Calculated properties

monoclinic HfO2 (space group P21/c), (Sn_Hf + N_i) complex, charge +3, C1 symmetry; RPBE at r2SCAN's lattice (remark: the structure may be metastable in r2SCAN); average N–O bond length (3 bonds of the defect N, 96-site supercell, single k-point): 1.425 Å